compound; space group; system; method; remark; result
MnRh; Pm-3m, No. 221; neutral missing rhodium atom, 32-atom supercell; DFT-PBEsol; -; "density of states within about 0.4 eV of the Fermi level 0.848 states/eV per atom; spin polarisation near the Fermi level 62.05 %; net spin moment of the cell 62.58 μB; largest spin moment on one atom 3.480 μB"
MgIn2Ga9; P4/mmm, No. 123; lead replacing indium, 1 of 8 replaced; DFT-r2SCAN; doubtful: it relaxed to a cell whose proportions differ from the given one's by over 8%; density of states within about 0.4 eV of the Fermi level 0.394 states/eV per atom
La10Ge3As3; P-62m, No. 189; gallium replacing germanium, 1 of 6 replaced; DFT-r2SCAN; -; density of states within about 0.4 eV of the Fermi level 0.910 states/eV per atom
VPtSe3Te; -; iodine replacing selenium (site 3 of 3) in a sheet, doped with 8.33% iodine; DFT-PBEsol; -; "density of states within about 0.4 eV of the Fermi level 0.449 states/eV per atom; spin polarisation near the Fermi level 29.58 %; net spin moment of the cell 2.893 μB; largest spin moment on one atom 0.879 μB"
Ba8Bi5Se; I-4, No. 82; neutral barium self-interstitial, 28-atom supercell; DFT-HSE06; -; density of states within about 0.4 eV of the Fermi level 0.007 states/eV per atom
Sr2ScZrO6; P2_1/c, No. 14; neutral antisite strontium on the scandium sublattice, 40-atom supercell; HISS; -; density of states within about 0.4 eV of the Fermi level 0.517 states/eV per atom
Y9In3N2; P-3m1, No. 164; lead replacing indium (site 2 of 2), 1 of 6 replaced; rev-vdW-DF2; -; density of states within about 0.4 eV of the Fermi level 0.726 states/eV per atom
Sc2SbTe; R3m, No. 160; neutral missing tellurium atom, 28-atom supercell; DFT (LDA); -; density of states within about 0.4 eV of the Fermi level 0.694 states/eV per atom
MoSiC2; R3m, No. 160; neutral missing silicon atom, 28-atom supercell; DFT-PBEsol; doubtful: the average over energy may be far from the value at the Fermi level itself, and can even change the other way; density of states within about 0.4 eV of the Fermi level 0.408 states/eV per atom
Ba7BiSb2O2; I4/mmm, No. 139; -; r2SCAN+SOC; -; density of states within about 0.4 eV of the Fermi level 0.494 states/eV per atom
B2 CoFe; Pm-3m, No. 221; zinc replacing iron, 1 of 16 replaced; r2SCAN+rVV10; -; "density of states within about 0.4 eV of the Fermi level 0.318 states/eV per atom; spin polarisation near the Fermi level -14.68 %; net spin moment of the cell 72.58 μB; largest spin moment on one atom 3.081 μB"
Fe3Pt2Ni7; P4/mmm; -; DFT-r2SCAN; -; "density of states within about 0.4 eV of the Fermi level 0.610 states/eV per atom; spin polarisation near the Fermi level -59.22 %; largest spin moment on one atom 3.347 μB"
Ag5Al6; C2/m, No. 12; -; r2SCAN+SOC; -; density of states within about 0.4 eV of the Fermi level 0.279 states/eV per atom
Mg3Pt12Bi; P4/mmm, No. 123; -; BLYP; -; density of states within about 0.4 eV of the Fermi level 0.676 states/eV per atom
YAu2Si2; I4/mmm, No. 139; germanium replacing silicon, 1 of 10 replaced; DFT (LDA); -; density of states within about 0.4 eV of the Fermi level 0.249 states/eV per atom
Mg2Rh5B4; Fmmm, No. 69; -; DFT-PBEsol; -; "density of states within about 0.4 eV of the Fermi level 0.310 states/eV per atom; shear modulus (Hill average) 79.34 GPa; Young's modulus (Hill average) 207.2 GPa; Poisson's ratio (Hill average) 0.306"